{"compound": "amorphous SiO₂ surface bearing 4.1 OH groups per nm²", "system": "reaction [C8H10O2Si]H* + RuO4 → [C8H10O2Si]ORuO2(OH)* at a full inhibitor layer of trimethoxy(phenyl)silane (bound by SiPh(OMe)3 + H* → SiC8H11O2* + CH4O; 2.1 per nm²), 1.45 nm² cell", "method": "HSE06-D3(BJ)//r2SCAN+rVV10", "remark": "not checked against measurements; its electronic state is in doubt; one patch of a glass that a learned potential made; the slab has a lower form", "transition-state energy (relative to the separated reactants) [eV]": 0.27, "activation barrier (from the adsorbed state) [eV]": 0.82}
{"compound": "clean (0001) facet of Ru", "system": "reaction CoCp(CO)2 → CoCp(CO)2* (between the inhibitors; CoCp(CO)2 = dicarbonyl(cyclopentadienyl)cobalt) at a full inhibitor layer of bis(dimethylamino)dimethylsilane (bound by SiMe2(NMe2)2 → SiC6H17N2* + ½ H2; 1.9 per nm²), 1.57 nm² cell", "method": "optB88-vdW//r2SCAN+rVV10", "remark": "not checked against measurements; the inhibitors move aside, over an unknown barrier; the top may be a constrained point on the way into the layer", "transition-state energy (relative to the separated reactants) [eV]": -0.34, "activation barrier (from the adsorbed state) [eV]": 0.32}
{"compound": "amorphous Al₂O₃ surface bearing 7.2 OH groups per nm²", "system": "reaction [C4H7O2]* + MoCl5 → Cl* + [C4H7O2]MoCl4* at a full inhibitor layer of butanoic acid (bound by nPrCOOH + OH* → C4H7O2* + H2O; 4.5 per nm²), 1.11 nm² cell", "method": "r2SCAN+rVV10", "remark": "not checked against measurements; from a constrained structure, not a true saddle; one patch of a glass that a learned potential made; the constraint may raise the top; the slab has a lower form", "transition-state energy (relative to the separated reactants) [eV]": 0.16, "activation barrier (from the adsorbed state) [eV]": 0.73}
{"compound": "amorphous HfO₂ surface bearing 6.7 OH groups per nm²", "system": "reaction Hf(NEtMe)4 → HfC12H32N4(H)* (in which the surface's O-H bond parts, with what it took from the surface in brackets; Hf(NEtMe)4 = tetrakis(ethylmethylamido)hafnium) at a full inhibitor layer of acetylacetone (enol) (bound by Hacac + OH* → C5H7O2* + H2O; 3.3 per nm²), less one molecule per cell,, 1.19 nm² cell", "method": "optB88-vdW//r2SCAN+rVV10", "remark": "not checked against measurements; one patch of a glass that a learned potential made", "transition-state energy (relative to the separated reactants) [eV]": -0.17, "shift of the transition-state energy by the inhibitor (inhibited less uninhibited surface, each at its best site) [eV]": 1.56}
{"compound": "amorphous Si₃N₄, surface groups: 4.3 NH₂/nm² + 4.3 NH/nm²", "system": "reaction Ru(tmm)(CO)3 → Ru(tmm)(CO)2* + CO (Ru(tmm)(CO)3 = tricarbonyl(trimethylenemethane)ruthenium) at a full inhibitor layer of butanal (bound by butanal → C4H8O*; 0.9 per nm²), 1.16 nm² cell", "method": "ωB97M-V//r2SCAN+rVV10", "remark": "not checked against measurements; an unconfirmed saddle; its edge-sharing tetrahedra may be unusually reactive; one patch of a glass that a learned potential made; the slab has a lower form", "transition-state energy (relative to the separated reactants) [eV]": 0.84, "activation barrier (from the adsorbed state) [eV]": 1.67, "shift of the transition-state energy by the inhibitor (inhibited less uninhibited surface, each at its best site) [eV]": -0.01}
{"compound": "hydrogenated amorphous silicon carbide (SiC:H) with 42% H (modelled as Si40C44H60)", "system": "reaction Si-H + H2O → Si-OH + H2 of one molecule with one Si-H bond, at one 1.48 Å bond picked as typical, with the attacked Si bonded to H at 1.48, C at 1.92, C at 1.93 and C at 2.03 Å, and the leaving H to 1 Si", "method": "PBE0-D3(BJ) on r2SCAN+rVV10 geometries", "remark": "barely checked against measurements; the glass is a bond-switching model; probably about 0.2 eV too low, to judge by coupled cluster on molecules", "transition-state energy (relative to the free gas and the empty glass) [eV]": 1.92, "activation barrier (from the molecule's lowest state beside the bond) [eV]": 2.07}
{"compound": "clean (110) facet of W", "system": "reaction Hf(OtBu)4 → Hf(OtBu)3* + OtBu* (Hf(OtBu)4 = tetrakis(tert-butoxo)hafnium) at a full inhibitor layer of pyridine (bound by pyridine → C5H4N* + ½ H2; 4.7 per nm²), less one molecule per cell,, 1.48 nm² cell", "method": "optB88-vdW//r2SCAN+rVV10", "remark": "not checked against measurements; from a constrained structure, not a true saddle; the inhibitors move aside, over an unknown barrier", "transition-state energy (relative to the separated reactants) [eV]": 2.50, "activation barrier (from the adsorbed state) [eV]": 3.87, "shift of the transition-state energy by the inhibitor (inhibited less uninhibited surface, each at its best site) [eV]": 4.92}
{"compound": "clean (111) facet of Cu", "system": "reaction [C4H9S]* + Hf(NO3)4 → NO3* + [C4H9S]Hf(NO3)3 at a full inhibitor layer of butanethiol (bound by BuSH → C4H9S* + ½ H2; 6.1 per nm²), less one molecule per cell,, 1.48 nm² cell", "method": "rev-vdW-DF2//r2SCAN+rVV10", "remark": "not checked against measurements; from a constrained structure, not a true saddle; the products lie above the transition state", "transition-state energy (relative to the separated reactants) [eV]": 1.71}
{"compound": "pristine TiN(100)", "system": "reaction [C4H9S]* + MoCl5 → Cl* + [C4H9S]MoCl4* at a full inhibitor layer of butanethiol (bound by BuSH → C4H9S* + ½ H2; 5.6 per nm²), 1.78 nm² cell", "method": "r2SCAN+rVV10", "remark": "not checked against measurements; from a constrained structure, not a true saddle; the reference layer relaxed to a lower form; the top may be a constrained point on the way into the layer", "transition-state energy (relative to the separated reactants) [eV]": 0.89}